Simulation summary

With HSE06, we obtain for La on Hf's site next to Si on Hf's site in monoclinic HfO2 [P21/c] (charge 0, spin 1/2, about C1 symmetry, nucleus: Hf with 7 O at 2.01 to 2.33 Å, 2.11 Å from the atom with the most spin) (remark: a lower, rearranged state exists; the isotropic part lacks core polarization) an isotropic ¹⁷⁷Hf hyperfine coupling a of -11.6 MHz and an axial ¹⁷⁷Hf hyperfine coupling b (A∥ = a + 2b) of 0.57 MHz.